Task: estimate the r²SCAN result for B2 HoRh.
Answer: ΔHf -0.97 eV atom⁻¹
When it is measured, the formation enthalpy is -174 kJ/mol, or -0.904 eV/atom (298 K, high temperature calorimetry).

Q: What does r²SCAN+rVV10 give for Y2Ag3Cd3 (space group R3m)?
A: The ΔHf is -0.30 eV atom⁻¹.

Task: estimate the GGA-PBEsol result for NbB3 (space group C2/c).
Answer: ΔHf -0.55 eV atom⁻¹

Task: estimate the r²SCAN result for PuIrGe2 (space group Immm).
Answer: ΔHf -0.72 eV atom⁻¹

Task: estimate the HSE result for SrTiO3 (STO) (space group R3m).
Answer: ΔHf -3.27 eV atom⁻¹
Experiment gives SrTiO3 (cubic, Pm-3m) a formation enthalpy of -1684 kJ/mol.

Task: estimate the r²SCAN+rVV10 result for V2AlN (space group P6_3/mmc) (non-spin-polarized).
Answer: ΔHf -0.92 eV atom⁻¹

Task: estimate the r²SCAN+rVV10 result for ordered BeTe0.5Se0.5 (space group I-42d).
Answer: ΔHf -0.67 eV atom⁻¹

Task: estimate the r²SCAN result for La2Ni4Sn3Ge (space group P-4m2).
Answer: ΔHf -0.57 eV atom⁻¹